First-principles data

gas-phase reaction Sc(EtCp)3 → Sc(EtCp)2 + EtCp by r2SCAN-D4//PBE0-D3(BJ) (remark: not checked against measurements) -> BDE at 298 K 275.4 kJ mol⁻¹
gas-phase reaction Fe(triaz)2 → Fe(triaz) + triaz, triaz: 1,3-diisopropyltriazenido by r2SCAN-D4//PBE0-D3(BJ) (remark: not checked against measurements; a ground state's spin is unsure) -> BDE at 298 K 382.9 kJ mol⁻¹
the gas-phase reaction WCl5(PH3) → WCl5 + PH3 by ωB97M(2)//PBE0-D3(BJ) (remark: this method missed its lab check; spin-orbit coupling is treated only roughly) -> BDE at 298 K 71.9 kJ mol⁻¹
gas-phase reaction ScBr → Sc + Br by ωB97M(2)//PBE0-D3(BJ) (remark: not checked against measurements; a ground state's spin is unsure) -> BDE at 298 K 361.5 kJ mol⁻¹
gas-phase reaction BiF → Bi + F by ωB97M(2)//PBE0-D3(BJ) (remark: not checked against measurements; spin-orbit coupling is treated only roughly) -> BDE at 298 K 375.7 kJ mol⁻¹
the gas-phase reaction AuMe3(PEt3) → AuMe3 + PEt3 by r2SCAN-D4//PBE0-D3(BJ) (remark: this method missed its lab check) -> BDE at 298 K 185.9 kJ mol⁻¹
gas-phase reaction CuCp(N2) → CuCp + N2 by PBE0-D3(BJ) (remark: this method missed its lab check) -> BDE at 298 K 117.9 kJ mol⁻¹, ΔS of reaction at T = 298 K and p = 1 bar 142 J/(mol K)
gas-phase reaction AsCl2(SH) → AsCl2 + SH by PBE0-D3(BJ) (remark: not checked against measurements) -> BDE at 298 K 245.1 kJ mol⁻¹, ΔS of reaction at T = 298 K and p = 1 bar 142 J/(mol K)